[DFT (r2SCAN)] BiRaO3 (No. 87): formation energy from the elements = -1.94 eV/atom
[DFT (r2SCAN)] Ca4SnO5 (P4/n): formation energy from the elements = -2.76 eV/atom
[hybrid DFT (HSE06)] RuLu2O5 (No. 12): total magnetic moment per atom = 0.00 Bohr magnetons per atom
[DFT (r2SCAN)] CO2 (Pa-3), (201) surface: γ_surf = 0.07 J/m²
[r²SCAN+U] MnGeO4 (No. 109): total magnetic moment per atom = 0.00 Bohr magnetons per atom
[GW (G0W0@r²SCAN)] Cs3Na2Al3TiF18 (Cm), start: r²SCAN: calculated VBM–CBM gap = 10.15 eV
[DFT (r2SCAN)] Al2IrO5 (C2/c): total magnetic moment per atom = 0.00 Bohr magnetons per atom
[DFT (r2SCAN)] RePb2O4 (No. 55): total magnetic moment per atom = 0.00 Bohr magnetons per atom